| Crystal | Space group | Method | Result |
|---|---|---|---|
| orthorhombic TiAgCu3Te4 | I222 | PET-OMat-S (machine-learned potential) | transverse speed of sound in a polycrystal 1.855 km/s; elastic Debye temperature 210.0 K |
| trigonal Tl2PdF6 | P-3m1 | GGA-PBEsol | computed widest gap near the Fermi level 1.700 eV; computed gap between filled and empty levels 1.700 eV |